Computed values

| Formula | System | Method | Average AIM (Bader) charge of Al [e] | Average AIM (Bader) charge of Ge [e] | Average AIM (Bader) charge of Be [e] | Average AIM (Bader) charge of N [e] |
|---|---|---|---|---|---|---|
| zinc blende AlN co-doped with 12.5% Be and 12.5% Ge on the cation sites | fully relaxed Al36Be6Ge6N48 supercell, one special quasi-random structure | r2SCAN+rVV10 | 2.49 | 2.04 | 1.73 | -2.34 |